Computed values

| crystal | symmetry | case | theory | remark | computed band gap [eV] |
|---|---|---|---|---|---|
| LuNbGe4 | Amm2, No. 38 | - | HSE06 hybrid DFT | - | 0.00 |
| Cs2SrPb2Se4 | C2/m, No. 12 | -1% biaxial strain in the (001) plane | DFT (PBEsol) | - | 1.07 |
| NaIn3P2Te2 | P-4m2, No. 115 | on the lattice of NaIn3P2Se2 | r2SCAN+D3(BJ) | - | 1.25 |
| ordered HgS0.125Se0.875 | P3m1, No. 156 | - | HSE06 hybrid DFT | - | 0.00 |
| InAl4P2As3 | R3m, No. 160 | - | DFT (PBEsol) | - | 0.69 |
| Ca4GaSb | P4/mmm, No. 123 | - | v2-sregTM | - | 0.00 |
| ordered Ge0.5Si2.5N4 | F-43m, No. 216 | at 6 GPa | evGW0@r2SCAN | - | 5.25 |
| Cs4Li4PoTe3 | I4mm, No. 107 | - | DFT (PBEsol) | - | 2.14 |
| SnGe | F-43m | +1.5% biaxial strain in the (001) plane | HSE06 hybrid DFT | doubtful | 0.20 |
| Ti2VB2 | P4/mbm, No. 127 | - | BEEF-vdW | - | 0.00 |
| Tl3H2F | I4/mmm | - | MVS | - | 0.43 |
| RuPt2Al4 | R-3m | -2% uniaxial strain along [0001] | HSE06 hybrid DFT | - | 0.00 |